First-principles data

DFT (PBEsol) predicts that a single Ta adatom at an A step (with a square microfacet) of Rh(111) (remark: the same calculation in r2SCAN+rVV10 missed its lab check on metal adatoms; one such structure, met by chance) has an adsorption energy referenced to the free atom, for the incorporated or reconstructed state of -10.193 eV.
r2SCAN meta-GGA gives substitutional Ni on the Ga site at the Ga-core 30° Shockley partial in AsGa (space group F4̄3m) (Burgers vector 1/6⟨112⟩, line along ⟨110⟩, glide plane (111), core structure: glide set, with its core atoms paired along the line, one defect per 16.0 Å of line) a d_min(Ni–X) in bulk, X = any neighboring atom, charge state -1 of 2.35 Å, a Löwdin partial charge of Ni in the bulk for the -1 charge state of 0.81 e and a Hirshfeld magnetic moment of Ni in the bulk in charge state -1 of 1.25 Bohr magnetons.